Calculated properties

Formula & System & Method & Remark & Ionization potential of the positively poled surface [eV] & E$_{vac}$ − E$_{VBM}$ at the negative polar surface [eV] & Electron affinity χ of the positively poled surface [eV] & Depth of the conduction band minimum below the vacuum level of the negative polar face [eV] & Calculated bandgap (counting any surface states) [eV] \\
\hline
slab model of the orthorhombic Pca21 HfO$_2$ (001) surface (free-standing, 3 cation layers) & polar axis: c, cell area: 26 Å², adsorbed H$_2$O: 2 per face, H⁺ moved from positive to negative face: 1 & r2SCAN+rVV10 & not checked against measurements; sensitive to the arrangement of H; the k-mesh can miss a band edge & 6.05 & 5.56 & 1.13 & 0.64 & 4.92 \\
a free-standing (011) film of 8 cation layers cut from polar orthorhombic (Pca21) ZrO2 & polar axis c, bare, faces named by its polarization as cut & r2SCAN+rVV10 & not checked against measurements; the film left that phase as it relaxed, and what it became depends on the search; the k-mesh can miss a band edge & 6.19 & 6.19 & 2.05 & 2.05 & 4.14 \\